First-principles data

Q: What does r²SCAN give for the (001) surface plane of Li15Mn4O13P7 (P2, #3) (remark: perhaps lowered by a distortion)?
A: The surface energy σ is 1.30 J/m².

Task: estimate the GGA-PBEsol result for the (0001) surface of Hf4VC3As2 (P-3m1).
Answer: surface energy σ 1.98 J/m²

Task: estimate the r²SCAN result for the (221) surface plane of AuReTa6 (Pm-3, #200).
Answer: surface energy σ 2.96 J/m²

Task: estimate the GGA-PBEsol result for the (0001) surface plane of Co3Sc2Si (P63/mmc, #194) (no spin).
Answer: surface energy σ 2.34 J/m²

Q: What does r²SCAN give for the (211) surface plane of ReMoMn6N8 (F-43m, #216)?
A: The surface energy σ is 1.55 J/m².

Task: estimate the r²SCAN result for the (201) surface plane of Sn2Al3Nb15 (P42/m, #84).
Answer: surface energy σ 2.21 J/m²

Q: What does r²SCAN give for the (001) surface of FeBeSi (P4/nmm) (no spin)?
A: The surface energy σ is 2.18 J/m².

Q: What does r²SCAN give for the (11-22) surface of Mn5Ge3C (P63/mcm)?
A: The surface energy σ is 1.06 J/m².

Task: estimate the r²SCAN result for the (331) surface plane of ZnCo3 (Fm-3m, #225).
Answer: surface energy σ 2.20 J/m²

Task: estimate the r²SCAN result for the (10-1) surface plane of Ti2Hf3N6 (C2/m, #12).
Answer: surface energy σ 1.34 J/m²

Task: estimate the r2SCAN+rVV10 result for the (310) surface of Th3As4 (I-43d) (remark: may be polar).
Answer: surface energy σ 1.43 J/m²

Q: What does r²SCAN give for the (01-15) surface plane of TaZrN3 (R3c, #161)?
A: The surface energy σ is 1.84 J/m².

Task: estimate the r²SCAN result for the (118) surface of La3Mn2N6 (I4/mmm).
Answer: surface energy σ 0.98 J/m²

Task: estimate the r²SCAN result for the (411) surface plane of PdMgCa4Si2 (I4/mcm, #140).
Answer: surface energy σ 0.89 J/m²

Q: What does r²SCAN give for the (10-11) surface plane of tricalcium silicate (P63mc, #186) (remark: may be polar)?
A: The surface energy σ is 1.22 J/m².

Task: estimate the GGA-PBEsol result for the (101) surface plane of ReZrN2 (Pnma, #62).
Answer: surface energy σ 1.61 J/m²

Q: What does r²SCAN give for the (111) surface plane of bismuth uranate (P21/c, #14)?
A: The surface energy σ is 0.69 J/m².

Task: estimate the r²SCAN result for the (111) surface plane of antiperovskite PtMn3N.
Answer: surface energy σ 1.80 J/m²

Q: What does r²SCAN give for the (10-11) surface plane of Cs2IF (R-3m, #166)?
A: The surface energy σ is 0.13 J/m².

Q: What does r2SCAN+rVV10 give for the (110) surface plane of CdTl2Se2 (Ibam, #72)?
A: The surface energy σ is 0.32 J/m².

Q: What does r²SCAN give for the (11-22) surface plane of Ni5Sc (P6/mmm, #191)?
A: The surface energy σ is 2.28 J/m².

Task: estimate the r²SCAN result for the (101) surface plane of copper(I) vanadate (I-42m, #121) (remark: perhaps lowered by a distortion).
Answer: surface energy σ 0.49 J/m²

Task: estimate the r2SCAN+rVV10 result for the (100) surface of AlO(NO3) (I-4).
Answer: surface energy σ 0.16 J/m²

Q: What does r²SCAN give for the (102) surface plane of Zn3Be3P4 (Pm, #6)?
A: The surface energy σ is 0.59 J/m².